DFT results

| crystal | symmetry | method | result |
|---|---|---|---|
| vanadium gold carbide V₃AuC | Pm3̄m, cubic | r²SCAN with spin–orbit coupling | magnetic anisotropy constant 0.67 MJ/m³; magnetic anisotropy energy 0.091 meV per magnetic atom |
| magnesium ruthenium germanide MgRuGe | Pnma, orthorhombic | r2SCAN | resistivity times mean free path along worst axis 26.8 ×10⁻¹⁶ Ω m² |
| La2Cu3ZnAl4 | P-4m2 | r2SCAN | unscreened plasma energy of free electrons 4.50 eV; least unscreened plasma energy over polarisations 3.58 eV; lowest plasmon 13.15 eV; sunlight absorbed by an opaque piece 39 %; daylight through a 10 nm film 27 %; width of hyperbolic range 0.00 eV |
| ordered CaGa₂.₅Al₁.₅ | P4̄m2, tetragonal | r2SCAN | nearest neighbours (Ga–Al) 2.48 Å; nearest neighbours (Ga–Ga) 2.60 Å; nearest neighbours (Al–Al) 2.63 Å; nearest neighbours (Ca–Ga) 3.30 Å |